DFT results

crystal, space group, case, theory, remark, "binding energy to the dislocation (positive if they attract, charge 0) [eV]"
SiC, "F4̄3m, #216", "He interstitial at the Si-core 90° Shockley partial dislocation, Burgers vector 1/6⟨112⟩, line along ⟨110⟩, glide plane (111), core structure: glide set, with the double-period reconstruction, one defect per 12.3 Å of line", dielectric-dependent r²SCAN hybrid on r²SCAN geometries, the same calculation in r2SCAN missed its lab check in Si, 1.15